rock-salt MgSe [Fm-3m], neutral Mg interstitial, 32-atom cell
functional: DFT (PBEsol)
remark: doubtful: the moment doesn't fit the electron count, so bands are partly filled on this k-mesh
net spin magnetic moment per cell: 0.961 μ_B
maximum local spin moment: 0.023 μ_B

WSe2, neutral W vacancy in a sheet, 36-atom cell
functional: DFT (PBEsol)
remark: doubtful: the moment doesn't fit the electron count, so bands are partly filled on this k-mesh
net spin magnetic moment per cell: 1.5 μ_B
maximum local spin moment: 0.066 μ_B

AlInO3 [P63/mmc], N dopant on an O site (4-fold site), substituted fraction x = 1/18
functional: DFT (r2SCAN)
net spin magnetic moment per cell: 1 μ_B
maximum local spin moment: 0.436 μ_B

CrMgO4 [Cmcm], Nb dopant on a Cr site, dopant: Nb, 16.7%
functional: DFT (PBEsol)
net spin magnetic moment per cell: 0.992 μ_B
maximum local spin moment: 0.202 μ_B

GeSSe [Cc], Ga substituting for Ge, 25% Ga
functional: DFT (PBEsol)
net spin magnetic moment per cell: 0.998 μ_B
maximum local spin moment: 0.222 μ_B

tetragonal VLaO4, Zr dopant on a vanadium site, substituted fraction x = 1/6
functional: DFT (PBE)
remark: doubtful
net spin magnetic moment per cell: 0.986 μ_B

Y2ScInN4 [I4/mmm], neutral In vacancy, 32-atom cell
functional: DFT-LDA
remark: doubtful
net spin magnetic moment per cell: 0.000 μ_B
maximum local spin moment: 0.000 μ_B

ZnCdMg2S2O2 [Pm], N dopant on an O site (next to 2 Mg), dopant: N, 12.5%
functional: DFT (PBEsol)
net spin magnetic moment per cell: 0.999 μ_B
maximum local spin moment: 0.438 μ_B